Crystal	Space group	Case	Theory	Energy of the lowest plasmon for the best-conducting or the mean polarisation [eV]
Ag2Te3Se	P-3m1, #164	wavelength: 633, thickness: 10	PBEsol, for the best-conducting or the mean polarisation	15.81